First-principles data

Compound	Symmetry	Functional	⟨d⟩ from the Ti site to its 16 NNs [Å]
Al2CuPdTi2	C2/m, no. 12	r2SCAN	2.989